First-principles data

Crystal & Space group & System & Functional & Result \\
\hline
rhombohedral Pd$_3$Si$_4$ & #166 & (0001) in-plane biaxial strain of -1.2% & r²SCAN & lattice strain perpendicular to the (0001) planes 1.196 % \\
hexagonal Zn$_2$CuSr$_2$Sb$_3$ & #194 & at 2 GPa & r²SCAN & ΔV/V -3.710 % \\